Computed values

* WSe3 [P-421m]: r2SCAN meta-GGA (remark: doubtful: it includes the strain energy of another functional's geometry) energy relative to the P4/ncc structure 345.3 meV/atom
* WS3 [P6/mmm]: DFT (PBE) (remark: doubtful: it includes the strain energy of another functional's geometry) energy relative to the P4/ncc structure 241.7 meV/atom